InGaZnO$_{4}$ (space group P2/m, #10), substitutional Li impurity at the Zn site, Ga and Zn ordered in rows, charge -1, atom: Ga with 5 O at 1.87 to 2.05 Å, 3.1 Å from the defect by HSE06 ΔSCF on r²SCAN geometries (remark: such values missed their lab check, which had only other elements) => Ga 2p BE shift vs. pristine crystal -0.49 eV